a Si dangling bond (backed by two Si and one O) with added H near the interface of Hf0.5Zr0.5O2/SiO2 on Si(001), 0.5 Å into the Si from interface 4, the lower (001) face of Si against SiO2; HSE06 (remark: one site in one model); net spin moment (charge state 0): 0.00 μB
a Ga dangling bond (backed by three N) with Zn in place of the Ga near the interface of Al2SiO5 on GaN(0001), 0.8 Å into the GaN from interface 1, the Ga face, (0001), of GaN against Al2SiO5; HSE06 (remark: one site in one model); net spin moment (charge state 0): 0.00 μB; length of the Zn atom's shortest bond, to N (charge state 0): 1.948 Å; intrinsic atomic orbital (IAO) charge of the Zn atom (charge state 0): 1.46 e
one P atom on free-standing monolayer 1H-MoS2 with O in place of one S of the upper face, translocation transition state; HSE06-D3(BJ) on r2SCAN+rVV10 geometries (remark: bonds of the sheet break open); net spin moment: 1 μB; calculated gap between the filled and empty levels at Γ (in a periodic sheet of 81 atoms): 0.71 eV
an O vacancy with added Cl near the interface of nitrided SiO2 on the polar faces of 4H-SiC, 0.9 Å into the amorphous SiO2 from interface 1, the Si face, (0001), of 4H-SiC against nitrided SiO2; HSE06 (remark: one site in one model); net spin moment (charge state 0): 1 μB; length of the Cl atom's shortest bond, to Si (charge state 0): 2.059 Å; intrinsic atomic orbital (IAO) charge of the Cl atom (charge state 0): -0.27 e; largest Hirshfeld spin of one atom, on Si (charge state 0): 0.60 μB